First-principles data

PET-OMat-S (machine-learned potential) predicts that LiBaAgVSe4 [I-4] has a C11 of 50.65 GPa, a C12 of 44.86 GPa, a C13 of 24.34 GPa, a C33 of 43.19 GPa and a C44 of 15.77 GPa. optB86b-vdW gives Pt2CuZn [I4/mmm] (remark: doubtful: it includes the strain energy of another functional's geometry) a formation energy of -0.36 eV atom⁻¹. DFT-PBEsol predicts that Cs2PbSb2 [Ibam] has an isotropic shear modulus μ (Hill approximation) of 3.81 GPa, a polycrystalline Young's modulus (Hill) of 10.45 GPa, a highest phonon frequency at q = 0 for the cell used in the calculation of 148.3 cm^-1, a Poisson's ratio from the Hill-averaged bulk and shear moduli of 0.370, a longitudinal wave speed c_L in a polycrystal of 1.913 km/s and a S-wave velocity of the polycrystalline material of 0.870 km/s. B1WC predicts that ordered AlAs0.4P0.6 [R3m] has a calculated energy gap of 2.07 eV.